GGA-PBEsol gives tetragonal WGeSi (I4mm) a bulk modulus of 211 GPa.